[DFT-r2SCAN] orthorhombic ZrSi2 (zirconium disilicide) (Cmcm), free-standing 0.93 nm diameter [100] nanowire, 15 atoms per unit cell, composition Zr5Si10 (remark: this method missed its lab check on elements' work functions; partly reconstructed from the ideal cut; magnetic here, unlike the bulk, perhaps spuriously): work function Φ = 3.83 eV
[RPBE on rescaled r2SCAN geometries] tetragonal Al3Zr (zirconium trialuminide) (I4/mmm), free-standing 0.42 nm thick (110) film, D0_23 structure, 3-layer slab, both surfaces Al-terminated (remark: this method missed its lab check on elements' work functions; partly reconstructed from the ideal cut): work function Φ = 4.22 eV
[rev-vdW-DF2//r2SCAN+rVV10] F-adsorbed Nb(110) (θ = 26.1 F/nm², initially adsorbate-free surface), A = 0.92 nm² per surface cell (remark: a rebuilt layer, which a real surface needn't reach; r2SCAN+rVV10 missed its lab check on level shifts): work function Φ = 5.54 eV, work function change relative to the unmodified surface = 0.82 eV
[rev-vdW-DF2] adlayer of RuCp on Al/Ru-terminated RuAl(110), lateral cell area: 1.77 nm²: work function Φ at 0.6 nm⁻² = 4.46 eV, mean Bader partial charge summed over each adsorbate, at 0.6 adsorbates per square nanometer = -0.33 e, work function Φ at 1.1 nm⁻² = 4.21 eV, mean Bader partial charge summed over each adsorbate, at 1.1 adsorbates per square nanometer = -0.39 e, work function Φ at 1.7 nm⁻² = 4.06 eV, mean Bader partial charge summed over each adsorbate, at 1.7 adsorbates per square nanometer = -0.40 e
[RPBE//r2SCAN+rVV10] initially pristine ZrN (100), with 9.5 N per nm² replaced by O, A = 0.84 nm² per surface cell: work function Φ = 3.43 eV, work function change relative to the unmodified surface = 1.30 eV
[RPBE on rescaled r2SCAN geometries] tetragonal Al3Hf (I4/mmm), free-standing 0.62 nm diameter [100] nanowire, D0_22, 7-atom repeat unit (Al5Hf2) (remark: this method missed its lab check on elements' work functions; run without spin, though it may be magnetic): work function Φ = 3.53 eV
[rev-vdW-DF2] C adatom overlayer on Rh(100), lateral cell area: 1.16 nm²: work function Φ at 12.0 nm⁻² = 5.64 eV, mean Bader partial charge summed over each adsorbate, at 12.0 adsorbates per square nanometer = -0.52 e
[DFT-r2SCAN] cubic CoSi (cobalt monosilicide) (P213), free-standing 1.35 nm diameter [110] nanowire, 84 atoms per unit cell, composition Co42Si42 (remark: this method missed its lab check on elements' work functions; magnetic here, unlike the bulk, perhaps spuriously): work function Φ = 4.57 eV